{"compound": "Si3N4/Si(111) interface", "system": "N atom (bonded to 3 Si at 1.69 to 1.77 Å; 3.5 Å from the defect's centre; 0.7 Å into the amorphous Si3N4 from the interface) at an N vacancy (charge +1; 1.2 Å into the amorphous Si3N4 from the interface) in a stack", "method": "PBEsol ΔSCF on HSE06 geometries", "remark": "atoms' shifts narrowly missed their lab check; one small model of the interface; atoms move off their sites", "N 1s core-electron binding energy shift (ΔCEBE), zeroed at the interior average of the amorphous Si3N4 film without the defect [eV]": 0.18, "N 1s core-level shift in the initial-state approximation, relative to the average for atoms inside the amorphous Si3N4 in the absence of the defect [eV]": 0.66, "total minus initial-state N 1s BE shift, both measured from the mean line inside the amorphous Si3N4 with the defect absent [eV]": -0.48}
{"compound": "wurtzite GaN", "space_group": "P63mc", "system": "Cd on Ga's site next to O on N's site, charge 0, atom: N with 3 Ga at 1.89 to 1.90 Å and 1 Cd at 2.16 Å, 2.2 Å from the defect", "method": "PBEsol ΔSCF on r2SCAN geometries", "remark": "such values missed their lab check", "N 1s BE shift vs. pristine crystal [eV]": -0.54}
{"compound": "AlN(0001) with 0.75 F per top-layer Al atom", "system": "N atom (bonded to 2 C and Si, and to Al of the surface) of intact adsorbed SiMe3(NMe2), adsorbate coverage of 1.00 per nm²", "method": "r2SCAN ΔSCF on r2SCAN+rVV10 geometries", "remark": "not checked against measurements; the slab has an unscreened polarization field; a bond of the surface opens", "N 1s core-level shift relative to N bonded to 2 C and one Si in gas-phase SiMe3(NMe2) [eV]": 1.83, "N 1s core-level shift in the initial-state approximation, referenced to N bonded to 2 C and Si in gaseous Me3SiNMe2 [eV]": 3.40, "N 1s binding energy shift due to final-state screening (reference: nitrogen attached to 2 C and one Si in an isolated SiMe3(NMe2) molecule) [eV]": -1.57}
{"compound": "clean anatase TiO2(101)", "system": "N atom (bonded to 2 C and Si, and to Ti of the surface; one of 2 alike) of intact adsorbed SiMe2(NMe2)2, adsorbate coverage of 0.86 per nm²", "method": "r2SCAN ΔSCF on r2SCAN+rVV10 geometries", "remark": "not checked against measurements", "N 1s core-electron binding energy shift (ΔCEBE) from N with 2 C and one Si as bonded neighbors in an isolated Me2Si(NMe2)2 molecule [eV]": 0.96, "N 1s XPS binding energy shift due to initial-state effects, relative to N attached to 2 C and Si in bis(dimethylamino)dimethylsilane (BDMADMS) vapor [eV]": 2.50, "final-state contribution to the N 1s binding-energy shift relative to N bonded to 2 C and Si in gas-phase SiMe2(NMe2)2 [eV]": -1.54}
{"compound": "bare Cu(111)", "system": "N atom (bonded to 2 H and C, and to Cu of the surface) of intact adsorbed (3-aminopropyl)triethoxysilane, coverage 0.67 per nm²", "method": "PBEsol ΔSCF on r2SCAN+rVV10 geometries", "remark": "not checked against measurements", "core-level N 1s binding-energy shift (relative to N bonded to 2 H and C in gaseous APTES, after adding the adsorbate-free surface's work function) [eV]": 0.01}
{"compound": "monoclinic zirconia", "system": "N-Ti pair (N_O–Ti_Zr), charge -1, on the O site with 4 Zr at 2.15 to 2.27 Å, atom: N with 1 Ti at 1.94 Å and 3 Zr at 2.17 to 2.29 Å, part of the defect", "method": "r2SCAN ΔSCF", "remark": "such values missed their lab check", "N 1s XPS chemical shift vs. N on the O site (q = -1) [eV]": 0.16, "initial-state N 1s binding-energy shift with respect to the N_O defect with charge -1 [eV]": 0.32, "N 1s XPS shift due to final-state effects (referenced to nitrogen substituting for oxygen in the -1 charge state) [eV]": -0.16}
{"compound": "bare β-Si3N4 (0001) surface", "system": "N atom (bonded to N and O) of intact adsorbed N2O, adsorbate coverage of 0.67 per nm²", "method": "r2SCAN ΔSCF on r2SCAN+rVV10 geometries", "remark": "not checked against measurements; the surface is metastable, as it has a lower form; less sure, as electrons probably drifted into a level that the hole pulls down", "core-level N 1s binding-energy shift (relative to N bonded to N and O in gaseous N2O) [eV]": -6.03, "final-state (screening) part of the N 1s shift (relative to N bonded to N and O in gaseous N2O) [eV]": -3.96}
{"compound": "hydroxylated α-cristobalite SiO2(101) (single silanols, 4.9 OH/nm²)", "system": "N atom (in a molecule with no bond to the surface; bonded to 2 H and C; accepting an H bond from O, donating an H bond to O) of intact adsorbed tBuNH2, adsorbate coverage of 0.61 per nm²", "method": "HSE06 ΔSCF on r2SCAN+rVV10 geometries", "remark": "not checked against measurements", "core-level N 1s binding-energy shift (relative to N bonded to 2 H and C in gaseous tBuNH2) [eV]": 0.48}
{"compound": "W(110) (clean surface)", "system": "N atom (bonded to 2 H, and to 2 W of the surface) of intact adsorbed NH2, adsorbate coverage of 0.88 per nm²", "method": "RPBE ΔSCF on r2SCAN+rVV10 geometries", "remark": "not checked against measurements; at best metastable, as a reacted form is lower", "N 1s BE shift from N with 3 bonded H neighbors in NH3 vapor (WF of the adsorbate-free surface added) [eV]": -2.58}
{"compound": "fully NH-covered TiN(111), with NH on the N sites that continue the bulk lattice", "system": "N atom (bonded to 2 H, and to Ti of the surface) of intact adsorbed NH2, adsorbate coverage of 1.08 per nm²", "method": "r2SCAN ΔSCF on r2SCAN+rVV10 geometries", "remark": "not checked against measurements; an idealized termination; at best metastable, as a reacted form is lower; a bond of the surface opens; the hole is probably overscreened in this small cell", "N 1s BE shift from N with 3 bonded H neighbors in NH3 vapor (WF of the adsorbate-free surface added) [eV]": -4.22, "final-state (FS) term of the N 1s CLS (ref. N bound to 3 H in NH3 gas, adsorbate-free surface WF added) [eV]": -3.54}
{"compound": "hydroxylated m-HfO2(-111) with terminal and bridging OH coverages of 2.3 and 2.3 nm⁻²", "system": "N atom (in C7H12HfNO; bonded to 2 C and Hf, and to Hf of the surface) of the adsorbed product of the step O-Hf(C5H5)(NMe2)2* + H2O → O-Hf(C5H5)(NMe2)(OH)* + HNMe2 (earlier: HfCp(NMe2)3 binds at O-H and loses NMe2 as HNMe2), adsorbate coverage of 0.76 per nm²", "method": "HSE06 ΔSCF on r2SCAN+rVV10 geometries", "remark": "not checked against measurements; the product may have lower forms", "core-level shift of N 1s, referenced to N bonded to 2 C and Hf in isolated HfCp(NMe2)3, mean of 3 such atoms [eV]": 0.33}
{"compound": "Rh(111) (clean surface)", "system": "N atom (in C2H6N; bonded to 2 C, and to 2 Rh of the surface) of the adsorbed product of the step SiMe3* → SiMe2* + Me* (earlier: SiMe3(NMe2) dissociates at its bond to NMe2), adsorbate coverage of 1.01 per nm²", "method": "RPBE ΔSCF on r2SCAN+rVV10 geometries", "remark": "not checked against measurements; the product may have lower forms", "core-level N 1s binding-energy shift (relative to N bonded to 2 C and Si in gaseous SiMe3(NMe2), after adding the adsorbate-free surface's work function) [eV]": -0.27}
{"compound": "Si3N4 on the polar planes of GaN", "system": "N atom (bonded to 1 H at 1.01 Å and 3 Ga at 1.95 to 1.96 Å; bonded to the added H; 6.2 Å into the GaN from the interface at the N face (000-1) of GaN) at interstitial H (charge +1; 5.2 Å into the GaN from the interface at the N face (000-1) of GaN) in a stack", "method": "PBEsol ΔSCF on HSE06 geometries", "remark": "atoms' shifts narrowly missed their lab check; one small model of the interface", "N 1s core-level shift relative to the same atom in the defect-free structure [eV]": 1.10, "N 1s initial-state shift referenced to the same atom without the defect [eV]": 0.75, "core-hole screening contribution to the N 1s shift with respect to the same atom in the absence of the defect [eV]": 0.35}
{"compound": "bare Si(100), with buckled dimers (p(2×2))", "system": "N atom (bonded to 2 C and Hf, and to Si of the surface; one of 2 alike) of intact adsorbed HfCp(NMe2)3, coverage 0.85 per nm²", "method": "PBEsol ΔSCF on r2SCAN+rVV10 geometries", "remark": "not checked against measurements; partly dissociated, with a bond stretched by over 18%", "core-level shift of N 1s, referenced to N bonded to 2 C and Hf in isolated HfCp(NMe2)3, mean of 3 such atoms [eV]": 1.54}
{"compound": "h-boron nitride", "system": "Al-Si pair (Al_B–Si_B), at the measured lattice, charge +1, atom: N with 1 B at 1.41 Å, 1 Si at 1.63 Å and 1 Al at 1.77 Å, 1.6 Å from the defect", "method": "HSE06 ΔSCF on r2SCAN geometries", "remark": "such values missed their lab check", "N 1s BE shift vs. pristine crystal [eV]": -0.36}
{"compound": "clean C54 TiSi2(001) surface", "system": "N atom (bonded to 2 C and W) of intact adsorbed W(NtBu)2(NMe2)2, adsorbate coverage of 0.64 per nm²", "method": "PBEsol ΔSCF on r2SCAN+rVV10 geometries", "remark": "not checked against measurements; the thin slab distorts; the surface is metastable, as it has a lower form; partly dissociated, with a bond stretched by over 18%; a bond of the surface opens", "core-level N 1s binding-energy shift (relative to N bonded to 2 C and W in gaseous W(NtBu)2(NMe2)2, after adding the adsorbate-free surface's work function) [eV]": -1.78}